PBEsol ΔSCF on HSE06 geometries predicts that a Si atom (bonded to 1 O at 1.65 Å, 1 N at 1.79 Å and 2 Si at 2.35 to 2.37 Å; 0.4 Å into the Si from the interface) in a stack of nitrided SiO2 on Si(001) (remark: atoms' shifts narrowly missed their lab check; one small model of the interface; the frozen core made Si's shifts 12% too large in test molecules) has a Si 2p binding energy shift relative to the average inside the Si layer of 1.63 eV, a Si 2p binding energy shift without final-state screening, measured from the average line inside the silicon of 1.06 eV and a screening contribution to the Si 2p binding energy shift relative to the average in the interior of the Si layer of 0.57 eV.